Simulation summary

Rh5 Sc6(001) surface [Immm] / r2SCAN / adsorption energy of OH calculated with the r²SCAN functional -2.01 eV / adsorption energy of OOH calculated with the r²SCAN functional 1.64 eV / r2SCAN adsorption energy difference (OH minus OOH) -3.651 eV
LaTa2O6 [C2/m], (20-1) surface / r2SCAN / surface formation energy 0.9 J/m²